* Ge1 Li2 Sr1 Te4 in #121, (100)-oriented surface: band alignment (HSE06, as a correction to r2SCAN+rVV10) (remark: about 1.1 eV less on a face of like energy) E(O₂/H₂O) − E$_V$ (HSE06, pH 7) 0.47 eV